FeCo4Ni2Pd (Pm); BEEF-vdW (remark: doubtful: it includes the strain energy of another functional's geometry); ΔE_mix vs. Pm FeCo4Pd3 and Pm FeCo4Ni3: 10.49 meV atom⁻¹